Simulation summary

## PbSbF5 (Cc)
rev-vdW-DF2 results
density: 6.349 g/cm³
mean distance to the nearest neighbour: 2.184 Å
lattice constant a: 13.50 Å
lattice constant b: 6.020 Å
lattice constant c: 6.124 Å
β of the conventional cell: 117.0 °

## BiPb2I (R-3m)
DFT (r2SCAN) results
density: 8.264 g/cm³
mean distance to the nearest neighbour: 3.281 Å
lattice constant a: 4.718 Å
lattice constant c: 23.47 Å
mean distance from the Pb site to its 6 nearest neighbours: 3.360 Å

## Ta4BaO6 (P4/mmm)
DFT (r2SCAN) results
density: 11.06 g/cm³
mean distance to the nearest neighbour: 2.166 Å
lattice constant a: 4.188 Å
lattice constant c: 8.192 Å
mean distance from the Ta site to its first shell of neighbours: 2.102 Å

## Sc4HgP4Te (R3m)
DFT (r2SCAN) results
density: 5.088 g/cm³
mean distance to the nearest neighbour: 2.697 Å
lattice constant a: 3.752 Å
lattice constant c: 50.74 Å
mean distance from the Sc site to its 4 nearest neighbours: 2.665 Å

## NpNi2Ge2 (I4/mmm)
DFT (PBEsol) results
remark: not the ground state; doubtful
density: 10.67 g/cm³
mean distance to the nearest neighbour: 2.480 Å
lattice constant c: 9.794 Å
mean distance from the Ni site to its 4 nearest neighbours: 2.331 Å
observed: c = 9.556 Å (ThCr2Si2 type)

## GdCN2F (Cmcm)
DFT (PBEsol) results
density: 6.083 g/cm³
mean distance to the nearest neighbour: 1.664 Å
lattice constant a: 3.540 Å
lattice constant b: 8.964 Å
lattice constant c: 7.442 Å
mean distance from the Gd site to its 9 nearest neighbours: 2.517 Å

## SnW3Ti2 (Cmmm)
DFT (r2SCAN) results
density: 12.74 g/cm³
mean distance to the nearest neighbour: 2.748 Å
lattice constant a: 4.405 Å
lattice constant b: 13.04 Å
lattice constant c: 3.475 Å
mean distance from the Ti site to its 14 nearest neighbours: 2.975 Å

## Ni2SSe (P-4m2)
DFT (r2SCAN) results
density: 5.579 g/cm³
mean distance to the nearest neighbour: 2.225 Å
lattice constant a: 3.387 Å
lattice constant c: 5.927 Å
mean distance from the Ni site to its 4 nearest neighbours: 2.251 Å